{"compound": "monoclinic (P21/c) Hf0.5Zr0.5O2 with Sn on 6.25% of the cation sites", "system": "clamped to the polar phase's (111) plane at -2% biaxial strain, in its own lowest orientation, one quasi-random Hf15Zr15Sn2O64 cell", "method": "r2SCAN+rVV10", "remark": "the monoclinic phase is strongly distorted", "volume per cation site [Å³]": 34.48, "mean in-plane stress (positive if tensile) [GPa]": -3.6}